First-principles data

| compound | symmetry | system | method | remark | result |
|---|---|---|---|---|---|
| cubic CaF2 | - | Mg–vacancy pair moving on the Ca sublattice, path: the lowest for long-range travel, charge -2 | r2SCAN meta-GGA | not checked against measurements | migration barrier 1.72 eV; migration volume (positive if pressure raises the barrier) 12.0 Å³; slope of the migration barrier with tensile biaxial strain in the (001) plane (minimum over orientations) -173 meV/%; slope of the migration barrier with tensile biaxial strain in the (001) plane (maximum over orientations) -1 meV/%; slope of the migration barrier with tensile strain under uniaxial stress along [110] (minimum over orientations) -81 meV/%; slope of the migration barrier with tensile strain under uniaxial stress along [110] (maximum over orientations) 81 meV/% |
| RhSi | Pnma, no. 62 | diffusion of interstitial Be, c > a > b | optB86b-vdW on r²SCAN geometries | not checked against measurements | migration barrier (within the (100) plane) 1.64 eV; migration barrier (in all three dimensions) 1.74 eV; solution energy at the highest saddle (against bulk Be) 1.92 eV |